Compound  Space group  System  Theory  Remark  Result
a-InGaZnO$_{4}$ slab with 6.9 surface OH per nm²  -  reaction O-[C3H9Si]* + Hf(NMe2)4 → O-Hf(NMe2)3* + [C3H9Si]NMe2 (Hf(NMe2)4 = tetrakis(dimethylamido)hafnium) at a full inhibitor layer of (dimethylamino)trimethylsilane (bound by SiMe3(NMe2) + H* → SiC3H9* + C2H7N; 3.4 per nm²), less one molecule per cell,, 1.16 nm² supercell, gas pressure 10 Pa  transition-state theory on optB88-vdW//r²SCAN+rVV10  not checked against measurements; one patch of a glass that a learned potential made; the slab has a lower form; with estimated vibrations  lg(k/s⁻¹) for the reaction starting from the adsorbed state, 250 °C -16.2
gaseous CH2ClCH2Cl  -  name: 1,2-dichloroethane  ωB97M-V//ωB97X-D3(BJ)  not checked against measurements; spin-contaminated  vertical detachment energy of the anion (weakly bound fragments) 3.46 eV
gaseous ClNO⁻  -  doublet, in loosely held pieces, anion of: nitrosyl chloride  ωB97X-D3(BJ)  -  N–O interatomic distance 1.150 angstrom; N–Cl interatomic distance 2.882 angstrom; angle subtended at N by Cl and O 105 °
4H-SiC  P6$_{3}$mc  arsenic–vacancy complex (As$_{Si}$–V$_{C}$), lowest-energy configuration for each charge state  DFT-HSE06  not checked against measurements  relaxation volume at charge +1, Fermi level at the top of the valence band 1.1 Å³; charge-state +1 relaxation volume, Fermi level pinned to the conduction band edge 1.5 Å³; strain derivative of the defect formation energy, dE_f/dε, for biaxial tension in the (001) plane, q = +1, E$_{F}$ at the VBM 129 meV/%; linear coefficient of E$_{f}$(ε) for uniaxial stress in the [100] direction, ε > 0 in tension, charge state +1, ε$_{F}$ at the VBM 51 meV/%
subsurface interstitial F under the Pt(111) surface  -  2.1 F atoms/nm², most stable site up to 2.15 Å deep  BEEF-vdW on rescaled rev-vdW-DF2 geometries  the same calculation in rev-vdW-DF2 missed its lab check on pure metals; metastable, as a structure with a displaced host atom lies lower  E$_{abs}$ of F (gas ref. HF − 0.5 H$_{2}$, exothermic negative) 4.37 eV; relative energy (on-surface fluorine taken as zero) 3.67 eV
wurtzite AlN with 4.17% Zn and 2.08% V on the cation sublattice  -  fully relaxed, single Al$_{45}$Zn$_{2}$VN$_{48}$ SQS, single domain  r²SCAN+rVV10  not checked against measurements  elastic constant C$_{11}$ 393 GPa; elastic constant C$_{12}$ 140 GPa; elastic constant C$_{13}$ 109 GPa; elastic constant C$_{33}$ 369 GPa; elastic constant C$_{44}$ 116 GPa
Al$_{0.5}$Ga$_{0.5}$As(110) clean surface  -  reaction AsH3(g) → AsH2* + H* (dissociative adsorption; AsH2 goes to the Ga atom and H to the As atom) at two bonded surface atoms (bare Ga and bare As), A = 1.36 nm² per surface cell  transition-state theory on rev-vdW-DF2//r²SCAN+rVV10  r2SCAN+rVV10 missed its lab check on barriers; one random arrangement of the alloy  log10 of the reaction rate per free site in s⁻¹ from the gas at 1 Torr and 400 °C -2.5; log10 of the reaction rate per free site in s⁻¹ from the gas at 1 Torr and 550 °C -1.5; log10 of the reaction rate per free site in s⁻¹ from the gas at 1 Torr and 700 °C -0.8; log10 of the rate coefficient in s⁻¹ for crossing the barrier out of the adsorbed state at 400 °C 4.3; log10 of the rate coefficient in s⁻¹ for crossing the barrier out of the adsorbed state at 550 °C 5.8; log10 of the rate coefficient in s⁻¹ for crossing the barrier out of the adsorbed state at 700 °C 6.9
the gas-phase ligand exchange Al(CH3)2Cl + SiH2Cl2 → Al(CH3)Cl2 + SiH2ClCH3  -  -  ωB97M-V//ωB97X-D3(BJ)  not checked against measurements  Δ$_{r}$H(298 K) -68.7 kJ mol⁻¹; ΔG of reaction at 100 °C and 1 bar -68.2 kJ mol⁻¹; ΔG of reaction at 200 °C and 1 bar -68.3 kJ mol⁻¹; ΔG of reaction at 300 °C and 1 bar -68.5 kJ mol⁻¹; ΔG of reaction at 400 °C and 1 bar -68.8 kJ mol⁻¹